{"formula": "tetragonal Zr₅Au₃", "sg": "P4/mmm", "xc": "MS1", "calculated Eg [eV]": 0.00}
{"formula": "triclinic C₂₂H₂₄O₄", "sg": "P1̄", "xc": "HSE06+D3(BJ)", "remark": "doubtful: the cell isn't fully relaxed", "calculated Eg [eV]": 3.53}